First-principles data

Formula  Space group  Functional  Remark  Result  measured
C3Si5  R3m  GFN1-xTB (tight binding)  -  atomic volume 13.7 Å³ per atom  -
RuPt2Ni3Si6  P4mm  SevenNet-l3i5 (machine-learned potential)  doubtful: it relaxed to a cell whose proportions differ from the given one's by over 8%  atomic volume 13.2 Å³ per atom  -
tungsten mononitride (WN)  P63mc, no. 186  DFT (r2SCAN)  -  unit-cell parameter a 2.903 Å; cell length c 6.443 Å; crystal density 13.97 g cm⁻³; mean nearest-neighbor separation 1.999 Å; min. W–1NN distance 1.999 Å; maximum distance from W to its first-shell neighbors 2.075 Å  WN (hexagonal, P-6m2): density 15940 kg/m³
Al2GaInO6  R3, no. 146  SevenNet-0 (machine-learned potential)  -  atomic volume 10.1 Å³ per atom  -
Pb8S3Se5  C2/m, no. 12  hybrid DFT (HSE06)  -  calculated direct band gap 0.862 eV  -
PbCu2O2  C2/c, no. 15  revPBE+D3(BJ)  -  me* 0.43 m_e  -
B2 MgAg  Pm-3m, no. 221  MACE-MPA-0 (machine-learned potential)  -  bulk elastic modulus 58 GPa  bulk modulus 65.5 GPa (beta', single crystal, 300 K, from single-crystal elastic constants)
HfTeF2  P4/mmm  MS2  -  calculated direct band gap 0.349 eV  -